Computed values

Crystal; Symmetry; Case; Functional; Remark; Result; expt.
Mo₃Ti₅; C2/m; -; DFT (r2SCAN); -; energy of formation -0.07 eV per atom; -
Sn2SeS; Pmc21; -; r2SCAN+rVV10; -; volume 25.9 Å³ per atom; -
Ti5NbC3; C2/m; -; DFT (r2SCAN); -; "density 5.10 g/cm³; energy above competing phases 42 meV/atom; cohesive energy 6.57 eV/atom; states at Fermi level 0.56 per eV per atom"; -
Cu₂HgSeSiTe₃; Cm; -; Boltzmann equation in r2SCAN+rVV10; -; "share of the lattice thermal conductivity that is tunnelling between modes in r2SCAN with dispersion forces at 300 K 4.54 %; ratio of the best direction's lattice thermal conductivity to the worst's at 300 K by the Boltzmann equation in r2SCAN 1.21; lattice thermal conductivity in its worst direction at 300 K by the Boltzmann equation in r2SCAN 1.64 W/(m K); mean width of the phonons, as a share of their frequency, in r2SCAN with dispersion forces at 300 K 3.1 %; mean lattice thermal conductivity at 300 K by the Boltzmann equation in r2SCAN 1.86 W/(m K)"; -
Hg₂S₃Zn; Cmc2₁; -; ensemble Monte Carlo (on r2SCAN's valleys corrected by HSE06); -; "mean velocity of electrons over their first 50 nm at 100 kV/cm 3.37 10⁷ cm/s; drift velocity of electrons at 100 kV/cm 1.14 10⁷ cm/s"; -
VIr5; Cmmm; -; DFT (r2SCAN); -; net moment 0.00 μB per atom; -
TaNbCu2Al2; Amm2; (111) surface; DFT (r2SCAN); -; surface energy 2.48 J/m²; -
AsNTi₃; Cmcm; -; DFT (r2SCAN); -; computed band gap 0.00 eV; -
Lu₂O₆W; P4₂/mnm; -; hybrid DFT (HSE06); -; energy of formation -3.02 eV per atom; -
P₃Pd₄Sr₂; I4̄m2; -; DFT (r2SCAN); -; net moment 0.00 μB per atom; -
CdBe4Te5; I-4; temperature: 900, bands: hse06, doping: 19; Boltzmann transport with scattering in proportion to the density of states (r2SCAN's bands fitted to HSE06's, with spin-orbit coupling); -; "Seebeck coefficient with 10¹⁹ electrons per cm³ at 900 K, with scattering in proportion to the density of states -403 μV/K; Seebeck coefficient with 10¹⁹ holes per cm³ at 900 K, with scattering in proportion to the density of states 343 μV/K"; -
Cd₅STe₄; R3m; -; DFT (r2SCAN); -; "density 5.54 g/cm³; energy above competing phases 32 meV/atom; cohesive energy 2.32 eV/atom"; -
scheelite SrWO4; I41/a; -; r2SCANh; -; "electronic permittivity 3.24; lowest optical vibration at Γ 76 cm⁻¹; highest vibration at Γ, with the longitudinal shift 951 cm⁻¹"; -
BaGe₃Na₃; C2/m; -; DFT (r2SCAN); -; volume 28.9 Å³ per atom; -
Cr₅O₁₆P₄; P1̄; -; hybrid DFT (HSE06); without scattering by spins; "lattice thermal conductivity along a at 300 K by the Boltzmann equation in HSE06 4.17 W/(m K); lattice thermal conductivity along b at 300 K by the Boltzmann equation in HSE06 4.29 W/(m K); lattice thermal conductivity along c at 300 K by the Boltzmann equation in HSE06 3.52 W/(m K); mean lattice thermal conductivity with one isotope of each element at 300 K by the Boltzmann equation in HSE06 4.10 W/(m K); lattice thermal conductivity in its best direction at 300 K by the Boltzmann equation in HSE06 4.71 W/(m K)"; -
InNi₂Sc₄Si₄; C2/m; -; DFT (r2SCAN); -; "shear modulus 76 GPa; Young's modulus 188 GPa"; -
O₉Te₄; R3̄; -; r2SCAN+rVV10; -; "lattice thermal conductivity along a at 300 K by the Boltzmann equation in r2SCAN 3.43 W/(m K); lattice thermal conductivity along b at 300 K by the Boltzmann equation in r2SCAN 3.43 W/(m K); lattice thermal conductivity along c at 300 K by the Boltzmann equation in r2SCAN 1.32 W/(m K); free path beyond which half of the heat is carried at 300 K by the Boltzmann equation in r2SCAN 33.4 nm; mean lattice thermal conductivity with one isotope of each element at 300 K by the Boltzmann equation in r2SCAN 2.74 W/(m K); share of the heat-carrying phonons' scattering that is by four-phonon collisions at 300 K by the Boltzmann equation in r2SCAN 13.3 %"; -
Li₄O₅Te; P1̄; -; DFT (r2SCAN); -; "shear modulus 59 GPa; Young's modulus 144 GPa"; -
LiPd₆Te; Fm3̄m; -; DFT (r2SCAN); -; bulk modulus 141 GPa; -
In₆Se₇; P2₁/m; -; DFT (r2SCAN); -; "density 6.01 g/cm³; energy above competing phases 40 meV/atom; cohesive energy 3.11 eV/atom"; -
Li₂SiSrTe₄; I4̄2m; -; an optimally tuned hybrid (PBE-based); -; "tuned share of exact exchange at short range 37.1 %; spread of the Wannier function that it's tuned on 3.07 Å²"; -
garnet-type Ca₃Ge₃O₁₂V₂; -; -; hybrid DFT (HSE06); -; computed band gap 3.29 eV; -
γ-N₄Sn₃; -; -; DFT (r2SCAN); -; "density 7.42 g/cm³; energy above competing phases 89 meV/atom; cohesive energy 4.05 eV/atom"; density 7.42 g/cm³ (γ, spinel)
BaCu2Sn2; C2/m; -; r2SCAN+rVV10, for the best-conducting or the mean polarisation; above a zero of ε1 at 1.44 eV that is too damped to count; energy of the lowest plasmon for the best-conducting or the mean polarisation 11.90 eV; -
CsS₂Sb; P2₁/c; -; r2SCAN with independent particles and HSE06's gap, at long wavelengths; -; "long-wave birefringence by independent particles 0.336; long-wave refractive index by independent particles 2.41"; -
2H-Se₂Ta; -; -; r2SCAN, intrinsic part, bands filled at 300 K; -; "spin Hall conductivity in r2SCAN with the spin along its own flow 128 ħ/e S/cm; spin Hall conductivity in r2SCAN -96 ħ/e S/cm"; -
In₂N₂Sr; R3̄m; -; strained cells' levels (r2SCAN, without spin-orbit coupling); -; holes' deformation potential 2.6 eV; -
As₄Cu₄Sr₃; P3̄m1; -; DFT (r2SCAN); -; bulk modulus 67 GPa; -
Sr2Ni3Si2; Pmma; -; DFT (r2SCAN); -; energy of formation -0.46 eV per atom; -
O₆SbSr₂Y; Fm3̄m; -; r2SCAN, harmonic; -; "highest phonon at Γ without the LO shift by r2SCAN 819 cm⁻¹; most imaginary phonon (negative, or 0 if there is none) by r2SCAN -170 cm⁻¹; lowest optical phonon at Γ (negative if imaginary) by r2SCAN -170 cm⁻¹; top of the phonon spectrum by r2SCAN 819 cm⁻¹; lowest phonon among the waves that double the cell (negative if imaginary) by r2SCAN -159 cm⁻¹; frequency of the octahedra's tilt by r2SCAN (negative if imaginary) -170.2 cm⁻¹"; -
wolframite-type MnMoO₄; P2/c; -; Boltzmann equation in r2SCAN+U; without scattering by spins; "ratio of the best direction's lattice thermal conductivity to the worst's at 300 K by the Boltzmann equation in r2SCAN+U 2.60; lattice thermal conductivity in its worst direction at 300 K by the Boltzmann equation in r2SCAN+U 2.73 W/(m K); mean lattice thermal conductivity at 300 K by the Boltzmann equation in r2SCAN+U 4.77 W/(m K); mean lattice thermal conductivity in r2SCAN+U at 300 K in grains of 20 nm 2.9 W/(m K)"; -
GeInSe; R3̄m; temperature: 300; HSE06+D3; -; lattice thermal conductivity along c at 300 K by the Boltzmann equation in HSE06 2.76 W/(m K); -